Computed values

[PET-OMat-S (machine-learned potential)] WVGe2Si2 (space group Amm2) (remark: without LO-TO splitting): maximum zone-center phonon frequency (no LO-TO splitting) = 346 cm^-1
[DFT-r2SCAN] Zr₃RhPd₂Al₃ (space group P6̄2m, hexagonal): DOS within ~0.2 eV of E_F = 0.578 states/eV per atom